{"compound": "polar orthorhombic HfO₂", "space_group": "Pca2₁, orthorhombic", "system": "Si atom occupying a Hf lattice site next to a Ti atom occupying a Hf lattice site, charge -1, C1 symmetry, atom: the defect's Si, with 6 O as neighbours", "method": "RPBE at r²SCAN's lattice", "highest local vibrational mode (LVM) frequency with only this atom allowed to move (96-site supercell, single-k-point sampling) [cm-1]": 504}
{"compound": "interstitial H near the interface of amorphous Al2O3 on SnO(001)", "system": "5.3 Å deep on the SnO side of interface 2, q = +1 bonds to 1 O, q = -1 bonds to 2 Sn", "method": "HISS", "remark": "one site in one model; the same calculation in HSE06 missed its lab check", "effective correlation energy U_eff at charge state 0 [eV]": -0.78}
{"compound": "HNMe2 adsorbed on AlN(10-10), with one F on each top Al and one H on each top N", "system": "molecular adsorbate, areal density 1.08 nm⁻²", "method": "r²SCAN+rVV10", "length of the shortest N-H···N H-bond, measured from the surface H atom to the acceptor [Å]": 1.74, "largest C-N bond length change upon adsorption [Å]": 0.012, "largest C-H bond length change upon adsorption [Å]": -0.011}
{"compound": "the reactant complex of the gas-phase protolysis Si(OCH3)4 + HCOOH → Si(OCH3)3(OCHO) + CH3OH", "system": "singlet", "method": "ωB97X-D3(BJ)", "silicon–oxygen distance for the bond that the reaction cleaves [Å]": 1.65, "Mayer bond order of the reaction's scissile Si–O bond": 1.08, "hydrogen–oxygen distance for the bond that the reaction cleaves [Å]": 1.00, "Mayer bond order of the reaction's scissile H–O bond": 0.91, "distance between the Si and O atoms that become bonded in the reaction [Å]": 3.79, "Si–O Mayer BO (bond made in the reaction)": 0.00}